We ran r2SCAN on a neutral missing gallium atom in rhombohedral Sc4RuCu2Ga (R-3m, #166) (relative to the pure elements, supercell of 32 atoms) and found that its E_form is 2.18 eV. When a neutral Mg vacancy (next to 10 Mg and 2 Ni) in Mg5Ni (P-62m) (36-atom cell, Ni-rich) is calculated with r2SCAN, the E_form is 0.75 eV. We ran PBEsol on a neutral O vacancy in IrO3 (R-3c) (32-atom cell, O-rich) and found that its E_form is 2.41 eV. When a neutral oxygen self-interstitial in double perovskite Sr2CoNbO6 (Fm-3m, #225) (relative to the pure elements, supercell of 40 atoms) is calculated with r2SCAN, the E_form is 2.01 eV. When a neutral missing indium atom (site 2 of 2) in monoclinic In3Al2As5 (C2/m, #12) (relative to the pure elements, supercell of 30 atoms) is calculated with PBEsol, the E_form is 1.44 eV. When a neutral missing platinum atom in tetragonal Y2PtGa8 (P4/mmm, #123) (relative to the pure elements, supercell of 44 atoms) is calculated with PBEsol, the E_form is 2.52 eV. When a neutral S-on-Pt antisite (next to 1 S and 5 Se) in a sheet of Pt2SSe3 (24-atom cell, from the pure elements) is calculated with r2SCAN, the E_form is 2.60 eV. We ran HSE06 on a neutral Sc interstitial in Sc6GeSe2S3 (C2/m) (36-atom cell, from the pure elements) (remark: doubtful: it includes the strain energy of another functional's geometry) and found that its E_form is 4.55 eV. When a neutral missing thallium atom (site 2 of 2) in orthorhombic NaTl3Br4 (Cmmm, #65) (relative to the pure elements, supercell of 32 atoms) is calculated with PET-MAD-S 1.6 (machine-learned potential), the E_form is 1.61 eV. When a neutral N vacancy (site 5 of 7) in InGa7N7As (Pm) (32-atom cell, from the pure elements) is calculated with r2SCAN, the E_form is 3.50 eV. We ran r2SCAN+rVV10+SOC on a neutral missing arsenic atom in orthorhombic InGa3AsSb3 (Pmm2, #25) (relative to the pure elements, supercell of 32 atoms) (remark: doubtful: it includes the strain energy of another functional's geometry) and found that its E_form is 2.86 eV. We ran LDA on neutral tin on the titanium site (next to 2 Sn and 10 Ti) in tetragonal Ti8Sn (I4/mmm, #139) (supercell of 27 atoms, under tin-rich conditions) (remark: doubtful: it includes the strain energy of another functional's geometry) and found that its E_form is -0.88 eV. We ran PBEsol on a neutral Ge-on-Te antisite (next to 3 Sb) in a sheet of GeSb2Te4 (28-atom cell, from the pure elements) and found that its E_form is 1.20 eV. When a neutral K vacancy in KB2TaO6 (Pmn21) (40-atom cell, from the pure elements) is calculated with MACE-MPA-0 (machine-learned potential), the E_form is 3.28 eV. When a neutral missing manganese atom in tetragonal YMn2Ga2C (P4/mmm, #123) (relative to the pure elements, supercell of 24 atoms) is calculated with r2SCAN+rVV10, the E_form is 2.84 eV. When a neutral In vacancy in LaY2In (I-4m2) (36-atom cell, from the pure elements) is calculated with PET-MAD-S 1.6 (machine-learned potential), the E_form is 2.87 eV. When a neutral missing calcium atom in tetragonal Ca2ZnGa7 (P-4m2, #115) (relative to the pure elements, supercell of 30 atoms) is calculated with r2SCAN+SOC (remark: doubtful: it includes the strain energy of another functional's geometry), the E_form is 2.67 eV. When a neutral missing phosphorus atom in tetragonal Sc2Rh5P2 (P4/mmm, #123) (relative to the pure elements, supercell of 36 atoms) is calculated with PBEsol, the E_form is 3.56 eV. When a neutral missing lanthanum atom in tetragonal LaNi4Zn2 (I4/mmm, #139) (relative to the pure elements, supercell of 28 atoms) is calculated with BEEF-vdW (remark: doubtful: it includes the strain energy of another functional's geometry), the E_form is 3.06 eV. When neutral scandium on the gallium site in cubic ScCoNiGa (F-43m, #216) (relative to the pure elements, supercell of 32 atoms) is calculated with r2SCAN, the E_form is 1.05 eV. When a neutral missing niobium atom (site 2 of 4) in orthorhombic Nb8RuAl3C4 (Imm2, #44) (relative to the pure elements, supercell of 32 atoms) is calculated with r2SCAN+SOC (remark: doubtful: it includes the strain energy of another functional's geometry), the E_form is 3.70 eV. We ran PBEsol on the neutral hydrogen interstitial in rhombohedral V3C2 (R-3c, #167) (supercell of 40 atoms, under vanadium-rich conditions) and found that its E_form is -0.36 eV. When a neutral missing titanium atom in tetragonal Ti2VO6 (P42/mnm, #136) (relative to the pure elements, supercell of 36 atoms) is calculated with r2SCAN, the E_form is 8.33 eV. When a neutral missing gold atom (site 1 of 7) in orthorhombic Au13Ag3 (Amm2, #38) (supercell of 32 atoms, under gold-rich conditions) is calculated with SevenNet-0 (machine-learned potential), the E_form is 0.49 eV.